Simulation summary

Crystal & Space group & System & Method & Mean atomic volume [A^3/atom] \\
\hline
AlVO4 & P63mc & - & PBE & 21.5 \\
TiMoSiGe & No. 156 & periodic 3/3 multilayer & PBE & 15.6 \\